* GdNiSb2 (P4/nmm), (112) surface: RPBE RPBE adsorption energy of H -0.38 eV, RPBE adsorption energy of N 0.26 eV, hydrogen adsorption energy minus nitrogen adsorption energy calculated with the RPBE functional -0.64 eV
* CrB-type HfAl, (001) surface plane: RPBE RPBE adsorption energy of H -0.67 eV
* Ni₂In₃ (P3̄m1), (0001) surface plane: RPBE RPBE adsorption energy of H -0.01 eV, CO adsorption energy using the revised PBE functional of Hammer, Hansen and Nørskov -0.82 eV, E_ads(H) − E_ads(CO) (RPBE) 0.80 eV
* zirconium digermanide (Cmcm), (021) surface plane: RPBE RPBE adsorption energy of H 0.02 eV, RPBE adsorption energy of N -0.17 eV, hydrogen adsorption energy minus nitrogen adsorption energy calculated with the RPBE functional 0.20 eV
* Heusler Ni₂MnGe (Fm3̄m), (210) surface plane: RPBE RPBE adsorption energy of H -0.58 eV, CH₃ adsorption energy using the revised PBE functional of Hammer, Hansen and Nørskov 0.49 eV, E_ads(H) − E_ads(CH₃) (RPBE) -1.07 eV
* La₂Rh₂InSnGe₂ (Immm), (001) surface plane: RPBE RPBE adsorption energy of H -0.04 eV, CH₃ adsorption energy using the revised PBE functional of Hammer, Hansen and Nørskov 0.87 eV, E_ads(H) − E_ads(CH₃) (RPBE) -0.91 eV
* Mg₂Pt₂GeSi (P2₁/m), (101) surface plane: RPBE RPBE adsorption energy of H -0.06 eV, CH₃ adsorption energy using the revised PBE functional of Hammer, Hansen and Nørskov 0.91 eV, E_ads(H) − E_ads(CH₃) (RPBE) -0.97 eV
* ZrSb (Cmcm), (001) surface plane: RPBE RPBE adsorption energy of H -0.59 eV
* PaAu₂In (Fm3̄m), (110) surface plane: RPBE RPBE adsorption energy of H -0.11 eV
* Ca₂MgZn₂ (P4/mbm), (001) surface plane: RPBE RPBE adsorption energy of H -0.52 eV
* Mg4Rh7P6 (Im-3m), (111) surface: RPBE RPBE adsorption energy of H -0.19 eV, RPBE adsorption energy of O 0.19 eV, hydrogen adsorption energy minus oxygen adsorption energy calculated with the RPBE functional -0.38 eV
* Tb₂W₂C₃ (C2/m), (311̄) surface plane: RPBE RPBE adsorption energy of H -0.97 eV, RPBE adsorption energy of N -1.12 eV, hydrogen adsorption energy minus nitrogen adsorption energy calculated with the RPBE functional 0.15 eV
* MgIrGa (Pnma), (100) surface plane: RPBE RPBE adsorption energy of H -0.49 eV, OH adsorption energy using the revised PBE functional of Hammer, Hansen and Nørskov -0.92 eV, E_ads(H) − E_ads(OH) (RPBE) 0.43 eV
* MnP-type iron arsenide, (011) surface plane: RPBE RPBE adsorption energy of H 0.09 eV, RPBE adsorption energy of O 0.76 eV, hydrogen adsorption energy minus oxygen adsorption energy calculated with the RPBE functional -0.67 eV
* ThNiCuGe2 (I-4m2), (103) surface: RPBE RPBE adsorption energy of H 0.05 eV, CH₃ adsorption energy using the revised PBE functional of Hammer, Hansen and Nørskov 0.96 eV, E_ads(H) − E_ads(CH₃) (RPBE) -0.90 eV
* Zr₂GeSb₃ (Pmc2₁), (011) surface plane: RPBE RPBE adsorption energy of H -0.48 eV
* Pt5SnP (P4/mmm), (001) surface: RPBE RPBE adsorption energy of H -0.31 eV
* Rh3Zn2Ge (P-3m1), (10-12) surface: RPBE RPBE adsorption energy of H -0.30 eV, CH₃ adsorption energy using the revised PBE functional of Hammer, Hansen and Nørskov 1.04 eV, E_ads(H) − E_ads(CH₃) (RPBE) -1.34 eV
* Hf₂CuCd (P4mm), (001) surface plane: RPBE RPBE adsorption energy of H -0.24 eV, CH₃ adsorption energy using the revised PBE functional of Hammer, Hansen and Nørskov 0.96 eV, E_ads(H) − E_ads(CH₃) (RPBE) -1.20 eV
* TiGa₂ (I4₁/amd), (116) surface plane: RPBE RPBE adsorption energy of H -0.32 eV, RPBE adsorption energy of N -1.10 eV, hydrogen adsorption energy minus nitrogen adsorption energy calculated with the RPBE functional 0.79 eV
* YbAuZn (Pnma), (210) surface plane: RPBE RPBE adsorption energy of H -0.04 eV
* SrPtP (P213), (110) surface: RPBE RPBE adsorption energy of H -0.31 eV, RPBE adsorption energy of N 0.66 eV, hydrogen adsorption energy minus nitrogen adsorption energy calculated with the RPBE functional -0.97 eV
* diruthenium phosphide (Pnma), (210) surface plane: RPBE RPBE adsorption energy of H -0.52 eV, RPBE adsorption energy of S -1.91 eV, hydrogen adsorption energy minus sulfur adsorption energy calculated with the RPBE functional 1.39 eV
* Er3Pt2 (P-3m1), (0001) surface: RPBE RPBE adsorption energy of H -0.13 eV, RPBE adsorption energy of N -1.28 eV, hydrogen adsorption energy minus nitrogen adsorption energy calculated with the RPBE functional 1.15 eV
* Ac2PbTe (R-3m), (10-14) surface: RPBE RPBE adsorption energy of H 0.15 eV, CO adsorption energy using the revised PBE functional of Hammer, Hansen and Nørskov -0.52 eV, E_ads(H) − E_ads(CO) (RPBE) 0.67 eV
* Mg₂Cu₂ZnGe (C2/m), (201̄) surface plane: RPBE (remark: relaxed again to a volume 8% larger than its try's) RPBE adsorption energy of H 0.19 eV, CH₃ adsorption energy using the revised PBE functional of Hammer, Hansen and Nørskov 0.98 eV, E_ads(H) − E_ads(CH₃) (RPBE) -0.79 eV
* NiIn₂ (Fm3̄m), (111) surface plane: RPBE RPBE adsorption energy of H -0.06 eV, CO adsorption energy using the revised PBE functional of Hammer, Hansen and Nørskov -1.07 eV, E_ads(H) − E_ads(CO) (RPBE) 1.01 eV
* Ni2RuZnGa2 (Amm2), (113) surface: RPBE RPBE adsorption energy of H -0.43 eV, CH₃ adsorption energy using the revised PBE functional of Hammer, Hansen and Nørskov 0.84 eV, E_ads(H) − E_ads(CH₃) (RPBE) -1.27 eV
* CoNiGa₂Ge (P3m1), (101̄0) surface plane: RPBE RPBE adsorption energy of H -0.11 eV, RPBE adsorption energy of S -0.91 eV, hydrogen adsorption energy minus sulfur adsorption energy calculated with the RPBE functional 0.81 eV
* ScNi₂Si₂ (I4/mmm), (103) surface plane: RPBE RPBE adsorption energy of H -0.23 eV
* ordered Hf₀.₅Zr₀.₅Sb (P2₁), (100) surface plane: RPBE RPBE adsorption energy of H -0.38 eV
* W₅Ge₃ (I4/mcm), (110) surface plane: RPBE RPBE adsorption energy of H -0.51 eV